First-principles data

When gaseous SiH(SiMe3) (name: hydrido(trimethylsilyl)silicon) is calculated with ωB97M-V//ωB97X-D3(BJ) (remark: not checked against measurements), the EA (adiabatic) is 1.38 eV. When a Ga atom (bonded to 5 O; 3.56 Å from the defect) at interstitial H (charge +1; as a hydroxyl; nearest metals Zn at 2.5 Å, In at 2.6 Å, In at 2.7 Å, In at 2.9 Å and In at 3.2 Å) in amorphous In-Ga-Zn oxide (In:Ga:Zn = 2:1:1) is calculated with LAK on r²SCAN geometries (remark: such values missed their lab check; a learned potential made the glass), the C_Q(⁷¹Ga) is 13.0 MHz. When an O atom (neighbours Ga at 1.82 Å (which has 3 O), Zn at 1.94 Å (4 O), Zn at 1.96 Å (4 O); 3.13 Å from the defect) at an O vacancy holding one H (charge 0; as H on metal; the missing O was bonded to 3 In and 1 Ga; nearest metals In at 2.2 Å, Ga at 2.5 Å, In at 2.7 Å, In at 2.9 Å and Zn at 3.4 Å) in amorphous In-Ga-Zn oxide (In:Ga:Zn = 5:1:6) is calculated with DFT-r2SCAN (remark: not checked against measurements; a learned potential made the glass; it may ionize in a larger cell; this form is never the stable one in HSE06), the Fermi contact coupling A_iso of ¹⁷O is -64.7 MHz, the ¹⁷O hyperfine coupling Axx (smallest-magnitude principal value) is -51.4 MHz, the ¹⁷O hyperfine coupling Ayy (intermediate-magnitude principal value) is -52.2 MHz and the largest-magnitude ¹⁷O A-tensor principal component is -90.6 MHz. When the aqueous cleavage of the Si-O bond of Si(OSi(OH)3)(OH)2-OSi(OH)3 (a cluster model of SiO2) by OH⁻ (3 extra explicit H2O, [etchant] = 1 M, associative pathway) is calculated with ωB97M-V/SMD//B3LYP-D4 (remark: this method missed its lab check), the ΔGRC relative to isolated reactants (T = 25 °C) is -41.6 kJ mol⁻¹, the Gibbs free energy of the first transition state (Si-O bond formation and H transfer) relative to the separated reactants at 25 °C is 7.8 kJ mol⁻¹, the free energy ΔG of the reaction intermediate referenced to infinitely separated reactants (adduct, 25 °C) is -10.3 kJ mol⁻¹, the G_rel(TS2) at 25 °C (Si–O bond rupture, isolated reactants = 0) is 9.3 kJ mol⁻¹ and the free energy of the product complex with respect to the isolated reactants at 25 °C is -25.9 kJ mol⁻¹.